{"compound": "In2S2Te", "space_group": "R3m", "method": "vdW-DF2", "ΔEf [eV atom⁻¹]": -0.4}
{"compound": "SeO2", "space_group": "Aea2", "method": "HSE06+D3(BJ)", "ΔEf [eV atom⁻¹]": -0.5, "lab value": "SeO2 (P42/mbc): formation enthalpy = -56.33 kcal/mol (298 K)"}
{"compound": "Li7TaO6", "space_group": "R3", "method": "DFT (PBEsol)", "ΔEf [eV atom⁻¹]": -2.2}
{"compound": "Cs2SnCl4Br2", "space_group": "I4/mmm", "method": "hybrid DFT (HSE06)", "ΔEf [eV atom⁻¹]": -1.6}
{"compound": "VPd2Zn", "space_group": "P4/mmm", "method": "DFT (r2SCAN)", "ΔEf [eV atom⁻¹]": -0.4}
{"compound": "Fr2K4I4BrCl", "space_group": "Cm", "method": "rSCAN", "remark": "doubtful: it includes the strain energy of another functional's geometry", "ΔEf [eV atom⁻¹]": -1.9}
{"compound": "Co4GaAlSn2", "space_group": "Pmmm", "method": "DFT (PBEsol)", "ΔEf [eV atom⁻¹]": -0.2}
{"compound": "CaMgScAg3", "space_group": "I4/mmm", "method": "GAM", "ΔEf [eV atom⁻¹]": -0.1}
{"compound": "TaNTe", "space_group": "R-3m", "method": "rev-vdW-DF2", "ΔEf [eV atom⁻¹]": -0.8}
{"compound": "SrYAu2Ga2", "space_group": "P-3m1", "method": "DFT (r2SCAN)", "ΔEf [eV atom⁻¹]": -0.8}
{"compound": "Ba3NAs", "space_group": "P63/mmc", "method": "r2SCAN+SOC", "ΔEf [eV atom⁻¹]": -1.0}
{"compound": "Li2LaBiSe3S", "space_group": "Pm", "method": "DFT (r2SCAN)", "ΔEf [eV atom⁻¹]": -1.4}